magnesium manganese telluride MgMnTe₂ (P4̄m2) | HSE06 | magnetic moment 0.00 Bohr magnetons per atom
monoclinic K₂AgF₄ | r2SCAN (remark: the magnetic order is undecided) | magnetic moment 0.14 Bohr magnetons per atom
barium titanium oxide Ba₄Ti₁₁O₂₆ (P1) | r²SCAN+U | magnetic moment 0.00 Bohr magnetons per atom
half-Heusler NbCoSb (F4̄3m) | r2SCAN | magnetic moment 0.33 Bohr magnetons per atom
CaAlSiO4(OH) (P212121) | r2SCAN | magnetic moment 0.00 Bohr magnetons per atom
Sn2OF5 (C2/m) | r2SCAN | magnetic moment 0.00 Bohr magnetons per atom
alpha-Nd₂S₃ | HSE06+D3 (remark: 4f moments left out) | magnetic moment 0.00 Bohr magnetons per atom
Hg₄SeS₃ (Pmn2₁) | r²SCAN+rVV10 | magnetic moment 0.00 Bohr magnetons per atom
Co₈Pt₃ intermetallic (I4/mmm) | r2SCAN | magnetic moment 1.51 Bohr magnetons per atom
β-Zn₂V₂O₇ | r2SCAN | magnetic moment 0.00 Bohr magnetons per atom
Hf₂Zn intermetallic (I4/mmm) | r2SCAN | magnetic moment 0.00 Bohr magnetons per atom
Ta2Co (I4/mcm) | r2SCAN | magnetic moment 0.00 Bohr magnetons per atom
NiV2O6 (P-1) | r²SCAN+U+rVV10 (remark: the magnetic order is undecided) | magnetic moment 0.22 Bohr magnetons per atom
HgCdSeS (R3m) | r2SCAN | magnetic moment 0.00 Bohr magnetons per atom
copper vanadium oxide CuVO₃ (Im3̄) | r2SCAN | magnetic moment 0.00 Bohr magnetons per atom
hafnium selenide Hf₃Se (Cmcm) | r2SCAN | magnetic moment 0.00 Bohr magnetons per atom
lithium silver fluoride Li₂AgF₆ (P4₂/mnm) | HSE06 | magnetic moment 0.00 Bohr magnetons per atom
Cd₂TeSe (P4̄m2) | HSEsol | magnetic moment 0.00 Bohr magnetons per atom
Ca₃GeN₃ (R3̄) | r2SCAN | magnetic moment 0.00 Bohr magnetons per atom
gamma′-Fe4N (Pm-3m) | r2SCAN | magnetic moment 2.18 Bohr magnetons per atom; vs measured: saturation moment per atom 1.74 μB (γ' perovskite-type, powder, 80 K, saturation magnetization)
ZnAsP (I2₁2₁2₁) | r2SCAN | magnetic moment 0.00 Bohr magnetons per atom
Bi2Ge3Se6 (R-3m) | vdW-DF-cx | magnetic moment 0.00 Bohr magnetons per atom
Th3AlC3 (P4/mmm) | r2SCAN | magnetic moment 0.00 Bohr magnetons per atom
nickel tin silicide Ni₂SnSi (Pbcm) | r2SCAN | magnetic moment 0.00 Bohr magnetons per atom
sodium silicide NaSi (C2/c) | r2SCAN | magnetic moment 0.00 Bohr magnetons per atom
NbAs (I41md) | r2SCAN | magnetic moment 0.00 Bohr magnetons per atom
FeCo5Ge3 (P63/mcm) | r2SCAN | magnetic moment 0.50 Bohr magnetons per atom
sodium aluminum titanium oxide NaAlTiO₄ (Pmc2₁) | r²SCANh | magnetic moment 0.00 Bohr magnetons per atom
Pb3SnTe4 (P4/mmm) | r²SCAN+rVV10 | magnetic moment 0.00 Bohr magnetons per atom
Pt₈In intermetallic (I4/mmm) | r2SCAN | magnetic moment 0.00 Bohr magnetons per atom
Chevrel phase LuMo₆S₈ | r2SCAN | magnetic moment 0.00 Bohr magnetons per atom
tantalum iron silicide TaFeSi (Pnma) | r2SCAN | magnetic moment 0.00 Bohr magnetons per atom